First-principles data

When CaMn2Se3 [P-3m1] is calculated with PET-OMat-S (machine-learned potential) (remark: not the ground state), the Hill shear modulus is 30.42 GPa, the Young's modulus (Voigt–Reuss–Hill average) is 77.89 GPa, the elastic stiffness constant C11 is 99.72 GPa, the elastic stiffness constant C12 is 41.54 GPa, the elastic stiffness constant C13 is 37.36 GPa and the elastic stiffness constant C33 is 100.2 GPa.
We ran SevenNet-l3i5 (machine-learned potential) on Ge3Si2C [I-4m2] and found that its Hill shear modulus is 33.25 GPa, its Young's modulus (Voigt–Reuss–Hill average) is 88.87 GPa, its elastic stiffness constant C11 is 119.6 GPa, its elastic stiffness constant C12 is 56.83 GPa, its elastic stiffness constant C13 is 83.91 GPa and its elastic stiffness constant C33 is 149.3 GPa.
We ran r2SCAN+D3(BJ) on aluminum monophosphide [Pa-3] and found that its Hill shear modulus is 59.17 GPa, its Young's modulus (Voigt–Reuss–Hill average) is 145.7 GPa, its elastic stiffness constant C11 is 166.0 GPa, its elastic stiffness constant C12 is 52.77 GPa and its elastic stiffness constant C44 is 60.93 GPa.
We ran MACE-MPA-0 (machine-learned potential) on Sr2ScNbO6 [P4/mmm] and found that its Hill shear modulus is 84.20 GPa, its Young's modulus (Voigt–Reuss–Hill average) is 212.1 GPa, its elastic stiffness constant C11 is 305.9 GPa, its elastic stiffness constant C12 is 74.44 GPa, its elastic stiffness constant C13 is 74.53 GPa and its elastic stiffness constant C33 is 268.2 GPa.
We ran PET-OMat-S (machine-learned potential) on FeCoPdCu [Pmmm] and found that its Hill shear modulus is 65.40 GPa, its Young's modulus (Voigt–Reuss–Hill average) is 172.8 GPa, its Hill-averaged Poisson ratio is 0.321, its polycrystalline longitudinal elastic wave velocity vl is 5.152 km/s, its isotropic aggregate VS is 2.643 km/s and its elastic Debye temperature θD is 378.5 K.
We ran PET-OMat-S (machine-learned potential) on rubidium auride [Pm-3m] and found that its Hill shear modulus is 7.30 GPa, its Young's modulus (Voigt–Reuss–Hill average) is 18.27 GPa, its elastic stiffness constant C11 is 21.88 GPa, its elastic stiffness constant C12 is 7.43 GPa, its elastic stiffness constant C44 is 7.35 GPa and its Hill-averaged Poisson ratio is 0.251.
We ran DFT (LDA) on tantalum(V) fluoride [I4/m] and found that its Hill shear modulus is 29.05 GPa, its Young's modulus (Voigt–Reuss–Hill average) is 71.22 GPa, its elastic stiffness constant C11 is 38.80 GPa, its elastic stiffness constant C12 is 21.37 GPa and its elastic stiffness constant C13 is 10.92 GPa.
We ran PET-OMAD-S (machine-learned potential) on Al2AsP [F-43m] and found that its Hill shear modulus is 38.73 GPa, its Young's modulus (Voigt–Reuss–Hill average) is 99.26 GPa, its elastic stiffness constant C11 is 109.9 GPa, its elastic stiffness constant C12 is 58.51 GPa, its elastic stiffness constant C44 is 51.01 GPa and its Hill-averaged Poisson ratio is 0.281.
When BiSbTe3 [C2/m] is calculated with PBE+D3(BJ), the Hill shear modulus is 23.99 GPa and the Young's modulus (Voigt–Reuss–Hill average) is 59.47 GPa.
When Zr2HfN3 [Immm] is calculated with SevenNet-l3i5 (machine-learned potential), the Hill shear modulus is 122.9 GPa, the Young's modulus (Voigt–Reuss–Hill average) is 316.9 GPa, the Hill-averaged Poisson ratio is 0.289, the polycrystalline longitudinal elastic wave velocity vl is 6.695 km/s, the isotropic aggregate VS is 3.644 km/s and the elastic Debye temperature θD is 527.9 K.
When ZrMoSi2 [Pmmm] is calculated with PET-OMAD-S (machine-learned potential), the Hill shear modulus is 69.44 GPa, the Young's modulus (Voigt–Reuss–Hill average) is 182.1 GPa, the Hill-averaged Poisson ratio is 0.311, the polycrystalline longitudinal elastic wave velocity vl is 6.269 km/s, the isotropic aggregate VS is 3.282 km/s and the elastic Debye temperature θD is 436.8 K.
We ran PET-OMat-S (machine-learned potential) on Pb3C2Ge [P63mc] and found that its Hill shear modulus is 19.27 GPa, its Young's modulus (Voigt–Reuss–Hill average) is 51.56 GPa, its elastic stiffness constant C11 is 77.17 GPa, its elastic stiffness constant C12 is 32.22 GPa, its elastic stiffness constant C13 is 45.74 GPa and its elastic stiffness constant C33 is 77.21 GPa.